{"formula": "trigonal Te", "sg": "P3221", "case": "-0.8% uniaxial strain along [1-100]", "xc": "revPBE", "E(ε) − E(0) [meV per atom]": 0.213, "uniaxial stress σ (positive in tension) [GPa]": -0.173}
{"formula": "RuNi", "sg": "Cmmm, orthorhombic", "xc": "GGA-PBE", "theoretical band-gap energy [eV]": 0.00}